When the Ta-Cr compound TaCr$_{7}$ [I4/mmm, #139] is calculated with AM05, the ΔH$_{f}$ is 0.06 eV per atom.
We ran r2SCAN meta-GGA on the strontium lead phosphide SrPbP [P4/nmm, #129] (4.5 GPa) (remark: without LO-TO splitting) and found that its highest optical phonon frequency at Γ is 349 1/cm.